compound  symmetry  method  result
TaNb5N10  Cm  DFT-PBEsol  mean distance from Ta to its 6 nearest neighbours 2.078 Å; mean distance from Nb to its 6 nearest neighbours 2.081 Å
TaNb3O10  Cm  DFT-PBEsol  mean distance from Ta to its 6 nearest neighbours 1.983 Å; mean distance from Nb to its 6 nearest neighbours 1.990 Å
ordered YTa0.5Nb0.5O4  #2  DFT-PBE  mean distance from Ta to its 6 nearest neighbours 2.015 Å
Ta2WVO8  #10  DFT (LDA)  mean distance from Ta to its 6 nearest neighbours 2.011 Å
ordered Nb0.25Ta0.75O2  #12  DFT-PBEsol  mean distance from Ta to its 6 nearest neighbours 2.040 Å
TaNbO5  C2/m  DFT-PBEsol  mean distance from Ta to its 6 nearest neighbours 1.985 Å; mean distance from Nb to its 6 nearest neighbours 1.992 Å
Ti3Ta2NbC6  #10  DFT (r2SCAN)  mean distance from Ta to its 6 nearest neighbours 2.209 Å; mean distance from Nb to its 6 nearest neighbours 2.224 Å
YScTa2O8  #3  DFT (r2SCAN)  mean distance from Ta to its 6 nearest neighbours 2.011 Å
HfZrTa2Te8  P2/m  PBE+D3(BJ)  mean distance from Ta to its 6 nearest neighbours 2.805 Å
Ti2TaVO8  #1  DFT-PBE  mean distance from Ta to its 6 nearest neighbours 1.998 Å
LaYTa2O8  #3  DFT-PBEsol  mean distance from Ta to its 6 nearest neighbours 2.021 Å
ZrHf2TaNbN5  #44  DFT-PBE  mean distance from Ta to its 6 nearest neighbours 2.233 Å
Zr4TaNbW2C8  P-1  DFT-PBEsol  mean distance from Ta to its 6 nearest neighbours 2.220 Å
CoTaNbO6  #8  DFT-PBEsol  mean distance from Ta to its 6 nearest neighbours 2.013 Å; mean distance from Nb to its 6 nearest neighbours 2.023 Å
M'-YTaO4  #13  DFT-PBEsol  mean distance from Ta to its 6 nearest neighbours 2.018 Å
Ti2TaRuO8  #71  DFT-PBEsol  mean distance from Ta to its 6 nearest neighbours 1.993 Å
Li4Sc2TaNbS8  C2/m  DFT-PBE  mean distance from Ta to its 6 nearest neighbours 2.518 Å; mean distance from Nb to its 6 nearest neighbours 2.537 Å
ordered VTa0.5Nb0.5S4  #71  DFT-PBEsol  mean distance from Ta to its 6 nearest neighbours 2.429 Å
TaNb3As4O20  Pm  DFT-PBE  mean distance from Ta to its 6 nearest neighbours 1.980 Å; mean distance from Nb to its 6 nearest neighbours 1.978 Å
Ta3WO8  #12  DFT (r2SCAN)  mean distance from Ta to its 6 nearest neighbours 2.048 Å